First-principles data

r2SCAN+rVV10 gives tetragonal Fr4US5 (I4, no. 79) a number of 6d electrons per uranium atom in filled states of 2.9, a number of 5f electrons per uranium atom in filled states of 2.7, a mean energy of the filled uranium 5f states measured from the valence band edge of -1.02 eV, a number of 3p electrons per sulfur atom in filled states of 4.7 and a mean energy of the filled sulfur 3p states measured from the valence band edge of -1.33 eV.
r2SCAN predicts that Sc2Ir2O7 (Fd-3m) has a number of 3d electrons per scandium atom in filled states of 1.1, a mean energy of the filled scandium 3d states measured from the Fermi level of -4.38 eV, a number of 5d electrons per iridium atom in filled states of 6.7, a mean energy of the filled iridium 5d states measured from the Fermi level of -3.29 eV, a number of 2p electrons per oxygen atom in filled states of 4.9 and a mean energy of the filled oxygen 2p states measured from the Fermi level of -4.57 eV.
r2SCAN+rVV10 gives rhombohedral Er7IrI12 (R-3, no. 148) a number of 5d electrons per erbium atom in filled states of 2.0, a number of 5d electrons per iridium atom in filled states of 7.7, a mean energy of the filled iridium 5d states measured from the valence band edge of -2.96 eV, a number of 5p electrons per iodine atom in filled states of 5.3 and a mean energy of the filled iodine 5p states measured from the valence band edge of -4.40 eV.
r2SCAN+U+rVV10 gives tetragonal Cs2CdCrCl6 (I4/mmm, no. 139) a number of 3p electrons per chlorine atom in filled states of 5.7 and a mean energy of the filled chlorine 3p states measured from the valence band edge of -3.48 eV.
r2SCAN predicts that Na3Ag4F8 (C2/m) has a number of 4d electrons per silver atom in filled states of 9.8, a mean energy of the filled silver 4d states measured from the Fermi level of -1.84 eV, a number of 2p electrons per fluorine atom in filled states of 5.7 and a mean energy of the filled fluorine 2p states measured from the Fermi level of -3.95 eV.
r2SCAN gives monoclinic Ta5Mo2 (C2/m, no. 12) a number of 5d electrons per tantalum atom in filled states of 4.0, a mean energy of the filled tantalum 5d states measured from the Fermi level of -1.93 eV, a number of 4d electrons per molybdenum atom in filled states of 5.3 and a mean energy of the filled molybdenum 4d states measured from the Fermi level of -2.08 eV.
r2SCAN gives orthorhombic Cu2InS3 (Fdd2, no. 43) a number of 3d electrons per copper atom in filled states of 9.6, a mean energy of the filled copper 3d states measured from the Fermi level of -2.19 eV, a number of 5s electrons per indium atom in filled states of 1.0, a mean energy of the filled indium 5s states measured from the Fermi level of -6.86 eV, a number of 5p electrons per indium atom in filled states of 1.5 and a number of 3p electrons per sulfur atom in filled states of 4.8.
r2SCAN predicts that Rh3PtIn4 (I4/mmm) has a number of 5p electrons per indium atom in filled states of 2.0 and a mean energy of the filled indium 5p states measured from the Fermi level of -4.36 eV.
r2SCAN predicts that tetragonal Y2TiPt4Si3 (P-4m2, no. 115) has a number of 4d electrons per yttrium atom in filled states of 2.1, a mean energy of the filled yttrium 4d states measured from the Fermi level of -2.75 eV, a number of 3d electrons per titanium atom in filled states of 2.9, a mean energy of the filled titanium 3d states measured from the Fermi level of -2.24 eV, a number of 5d electrons per platinum atom in filled states of 8.9 and a mean energy of the filled platinum 5d states measured from the Fermi level of -4.41 eV.
r2SCAN predicts that A15 Ti3Sb has a number of 3d electrons per titanium atom in filled states of 3.0, a mean energy of the filled titanium 3d states measured from the Fermi level of -1.33 eV, a number of 5s electrons per antimony atom in filled states of 1.5, a mean energy of the filled antimony 5s states measured from the Fermi level of -10.64 eV, a number of 5p electrons per antimony atom in filled states of 3.8 and a mean energy of the filled antimony 5p states measured from the Fermi level of -4.10 eV.
r2SCAN gives orthorhombic TiCoP (Pnma, no. 62) a number of 3d electrons per titanium atom in filled states of 3.1, a mean energy of the filled titanium 3d states measured from the Fermi level of -2.51 eV, a number of 3d electrons per cobalt atom in filled states of 8.0, a mean energy of the filled cobalt 3d states measured from the Fermi level of -2.23 eV, a number of 3p electrons per phosphorus atom in filled states of 3.8 and a mean energy of the filled phosphorus 3p states measured from the Fermi level of -5.27 eV.
r2SCAN+rVV10 gives cubic Ba3SrSb3 (P2_13, no. 198) a number of 5p electrons per barium atom in filled states of 6.0, a mean energy of the filled barium 5p states measured from the Fermi level of -13.12 eV, a number of 5s electrons per antimony atom in filled states of 1.8, a mean energy of the filled antimony 5s states measured from the Fermi level of -7.73 eV, a number of 5p electrons per antimony atom in filled states of 4.8 and a mean energy of the filled antimony 5p states measured from the Fermi level of -0.85 eV.
r2SCAN predicts that monoclinic Ag3Ga7 (C2/m, no. 12) has a number of 4d electrons per silver atom in filled states of 9.7, a mean energy of the filled silver 4d states measured from the Fermi level of -5.36 eV, a number of 4s electrons per gallium atom in filled states of 1.2, a mean energy of the filled gallium 4s states measured from the Fermi level of -5.81 eV, a number of 4p electrons per gallium atom in filled states of 2.0 and a mean energy of the filled gallium 4p states measured from the Fermi level of -4.15 eV.
r2SCAN predicts that rhombohedral Ba2Mg6ZnIn (R-3m, no. 166) has a number of 5p electrons per barium atom in filled states of 6.0, a mean energy of the filled barium 5p states measured from the Fermi level of -14.48 eV, a number of 3d electrons per zinc atom in filled states of 10, a mean energy of the filled zinc 3d states measured from the Fermi level of -7.61 eV, a number of 5s electrons per indium atom in filled states of 1.7 and a mean energy of the filled indium 5s states measured from the Fermi level of -5.62 eV.
r2SCAN predicts that tetragonal LaYInGa (P4mm, no. 99) has a number of 5d electrons per lanthanum atom in filled states of 2.2, a mean energy of the filled lanthanum 5d states measured from the Fermi level of -1.85 eV, a number of 4f electrons per lanthanum atom in filled states of 0.2, a mean energy of the filled lanthanum 4f states measured from the Fermi level of -1.02 eV, a number of 4d electrons per yttrium atom in filled states of 2.0 and a mean energy of the filled yttrium 4d states measured from the Fermi level of -2.12 eV.
r2SCAN predicts that CoBe2 (Cmcm) has a number of 3d electrons per cobalt atom in filled states of 7.9 and a mean energy of the filled cobalt 3d states measured from the Fermi level of -1.63 eV.
r2SCAN gives monoclinic Y2ZrNbN4 (P2/m, no. 10) a number of 2p electrons per nitrogen atom in filled states of 4.1 and a mean energy of the filled nitrogen 2p states measured from the Fermi level of -4.65 eV.
r2SCAN+rVV10 predicts that trigonal Rb2LiRhBr6 (P-3m1, no. 164) has a number of 4p electrons per rubidium atom in filled states of 6.0, a mean energy of the filled rubidium 4p states measured from the valence band edge of -9.84 eV, a number of 4d electrons per rhodium atom in filled states of 7.8, a mean energy of the filled rhodium 4d states measured from the valence band edge of -1.93 eV, a number of 4p electrons per bromine atom in filled states of 5.5 and a mean energy of the filled bromine 4p states measured from the valence band edge of -2.06 eV.
r2SCAN predicts that orthorhombic bismuth tungsten oxide (Cmc2_1, no. 36) has a number of 6s electrons per bismuth atom in filled states of 1.8, a mean energy of the filled bismuth 6s states measured from the valence band edge of -7.86 eV, a number of 6p electrons per bismuth atom in filled states of 1.3, a mean energy of the filled bismuth 6p states measured from the valence band edge of -3.17 eV, a number of 5d electrons per tungsten atom in filled states of 3.1 and a mean energy of the filled tungsten 5d states measured from the valence band edge of -4.35 eV.
r2SCAN predicts that rhombohedral CeOsP2 (R-3m, no. 166) has a number of 5d electrons per cerium atom in filled states of 2.5, a number of 4f electrons per cerium atom in filled states of 1.1, a mean energy of the filled cerium 4f states measured from the valence band edge of -0.96 eV, a number of 5d electrons per osmium atom in filled states of 7.1, a mean energy of the filled osmium 5d states measured from the valence band edge of -2.83 eV and a number of 3p electrons per phosphorus atom in filled states of 3.4.
r2SCAN+rVV10 gives triclinic C10H11ClN2OS (P-1, no. 2) a number of 2p electrons per nitrogen atom in filled states of 3.7, a mean energy of the filled nitrogen 2p states measured from the valence band edge of -6.25 eV, a number of 3p electrons per sulfur atom in filled states of 4.4, a mean energy of the filled sulfur 3p states measured from the valence band edge of -1.23 eV, a number of 3p electrons per chlorine atom in filled states of 5.2 and a mean energy of the filled chlorine 3p states measured from the valence band edge of -2.73 eV.
r2SCAN predicts that orthorhombic CaMg2In (Pmmn, no. 59) has a number of 5s electrons per indium atom in filled states of 1.6, a mean energy of the filled indium 5s states measured from the Fermi level of -5.69 eV, a number of 5p electrons per indium atom in filled states of 3.9 and a mean energy of the filled indium 5p states measured from the Fermi level of -1.93 eV.
r2SCAN+rVV10 predicts that VCl5 (P-1) has a number of 3d electrons per vanadium atom in filled states of 3.5, a number of 3p electrons per chlorine atom in filled states of 5.2 and a mean energy of the filled chlorine 3p states measured from the valence band edge of -2.03 eV.
r2SCAN gives Sr2Pt4InGa3 (P-4m2) a number of 4s electrons per gallium atom in filled states of 1.3, a mean energy of the filled gallium 4s states measured from the Fermi level of -6.73 eV, a number of 4p electrons per gallium atom in filled states of 2.3 and a mean energy of the filled gallium 4p states measured from the Fermi level of -3.34 eV.